DFT results

rhombohedral HfMoN2 in No. 166 was studied in HSE06, where its total magnetic moment per atom equals 0.0 μB per atom. CsHoCdTe3 in Cmcm was studied in r2SCAN+rVV10 (remark: 4f moments left out), where its total magnetic moment per atom equals 0.0 μB per atom. Within r2SCAN, orthorhombic SmPd2Ga in No. 62 (remark: 4f moments left out) is found to have a total magnetic moment per atom of 0.0 μB per atom. triclinic Ca3Mn2Ir2O12 in No. 1 was studied in r2SCAN, where its total magnetic moment per atom equals 0.1 μB per atom. Within r2SCAN+rVV10, Sc2SiSe in I41/amd is found to have a total magnetic moment per atom of 0.0 μB per atom. orthorhombic Sc5As4Te in No. 71 was studied in LDA, where its total magnetic moment per atom equals 0.0 μB per atom. orthorhombic Sc4GeTe3 in No. 65 was studied in r2SCAN, where its total magnetic moment per atom equals 0.0 μB per atom. tetragonal CuIn3P2S2 in No. 115 was studied in r2SCAN, where its total magnetic moment per atom equals 0.0 μB per atom. monoclinic CaZrSi2O7 in No. 5 was studied in r2SCAN, where its total magnetic moment per atom equals 0.0 μB per atom. monoclinic Cu3NiO6 in No. 10 was studied in r2SCAN, where its total magnetic moment per atom equals 0.0 μB per atom. tetragonal KInAl2Te4 in No. 97 was studied in r2SCAN, where its total magnetic moment per atom equals 0.0 μB per atom. Within r2SCAN, orthorhombic Y15TaSi16 in No. 35 is found to have a total magnetic moment per atom of 0.0 μB per atom.